First-principles data

| Formula | Space group | System | Method | Remark | Substitution energy [eV] |
|---|---|---|---|---|---|
| beta-Li3PO4 | Pmn21 | N substituting for O (site 3 of 3), 1 in 16 | DFT-r2SCAN | - | 5.5 |
| rocksalt YN | Fm3̄m, #225 | point defect Pd_Y, 1 in every 16 substituted | MACE-MPA-0+D3(BJ) (machine-learned potential) | - | 6.4 |
| La₂PbSnO₆ | R3, #146 | point defect Cl_O (3-fold site), 1 in every 24 substituted | vdW-DF-C09 | doubtful: it includes the strain energy of another functional's geometry | 2.7 |
| Sr2CuO3 | Immm | Pd substituting for Cu, 1 in 5 | DFT-PBEsol | - | 0.0 |
| VWSi4 | P4/mmm | Ge substituting for Si (next to 5 Si, 1 V and 4 W), 1 in 16 | r²SCAN+rVV10 | doubtful: it includes the strain energy of another functional's geometry | 0.8 |
| Mg2VO4 | Fd-3m | Cr substituting for V, 1 in 4 | optB88-vdW | doubtful: it includes the strain energy of another functional's geometry | 1.7 |
| CaMg₅As₄ | P3̄m1, #164 | point defect In_Mg (site 1 of 3), 1 in every 35 substituted | DFT-HSE06 | doubtful: it includes the strain energy of another functional's geometry | 1.8 |
| Sc4GeTe3 | Cmmm | Br substituting for Te (site 2 of 2), 1 in 12 | DFT (LDA) | doubtful: it includes the strain energy of another functional's geometry | 0.0 |
| cubic InP | F4̄3m, #216 | point defect B_In, 1 in every 16 substituted | TM | doubtful: it includes the strain energy of another functional's geometry | 1.1 |
| LaZrGe | I4/mmm, #139 | point defect Bi_Ge, 1 in every 10 substituted | PET-MAD-S 1.6 (machine-learned potential) | - | 0.0 |
| FeIr2Zn | P4/mmm | Al substituting for Zn, 1 in 8 | DFT-r2SCAN | doubtful: it includes the strain energy of another functional's geometry | -1.6 |
| Sr₃Bi₂Se₆ | R3̄m, #166 | point defect Sn_Bi, 1 in every 6 substituted | r²SCAN+D3(BJ) | - | 0.5 |
| Ba2SrWO6 | C2/m | P substituting for O (5-fold site), 1 in 24 | DFT-PBEsol | - | 6.5 |
| VRuFePt | Pmmm | Pd substituting for Pt, 1 in 8 | MACE-MPA-0 (machine-learned potential) | - | 0.7 |
| 1T-TaS2 | P-3m1 | V substituting for Ta, 1 in 9 | DFT (LDA) | doubtful: it includes the strain energy of another functional's geometry | 0.6 |
| hawleyite (CdS) | - | point defect Si_S, 1 in every 16 substituted | OFR2 | doubtful: it includes the strain energy of another functional's geometry | 4.4 |